Simulation summary

Nb3C2 (#194) by DFT-PBE => V/N 14 A^3/atom
PbTiNAs (#156) by DFT-PBEsol => N(E) within ~0.2 eV of EF 0.457 states/eV per atom, average band velocity magnitude at EF 6.859 10⁵ m/s
GeSiCSn (P3m1), at 3 GPa by DFT-PBE => N(E) within ~0.2 eV of EF 0.181 states/eV per atom
nickel phosphorus triselenide (#146) by DFT-HSE06 => calculated energy band gap 2.5 eV; vs lab value: NiPSe3 (C2/m): optical gap 1.2 eV